With r2SCAN+rVV10, we obtain for S₄Te₂Zr₃ [No. 156] an interband imaginary permittivity ε″ at 3 eV of 8.6 and an interband imaginary permittivity ε″ at 5 eV of 7.9.
Calculations on ordered SrNi₂Sn₁.₅Ge₀.₅ [No. 115] with DFT-r2SCAN yield an interband imaginary permittivity ε″ at 0.5 eV of 91, an interband imaginary permittivity ε″ at 0.75 eV of 51, an interband imaginary permittivity ε″ at 1 eV of 30, an interband imaginary permittivity ε″ at 1.25 eV of 23, an interband imaginary permittivity ε″ at 1.5 eV of 13 and an interband imaginary permittivity ε″ at 2 eV of 9.0.
With DFT-r2SCAN, we obtain for SrRh2InSn [P4/nmm] an interband imaginary permittivity ε″ at 3 eV of 7.6 and an interband imaginary permittivity ε″ at 5 eV of 4.1.
Calculations on AlNSc₄Sn [No. 63] with DFT-r2SCAN yield an interband imaginary permittivity ε″ at 0.5 eV of 16, an interband imaginary permittivity ε″ at 0.75 eV of 29, an interband imaginary permittivity ε″ at 1 eV of 26, an interband imaginary permittivity ε″ at 1.25 eV of 31, an interband imaginary permittivity ε″ at 1.5 eV of 25 and an interband imaginary permittivity ε″ at 2 eV of 14.